With PBEsol+D3(BJ), we obtain for CsK2Br3 in Immm an electron effective mass of 0.38 m_e. Calculations on BaCaTi2O6 in P4mm with r2SCAN+rVV10 (remark: doubtful) yield an electron effective mass of 0.62 m_e.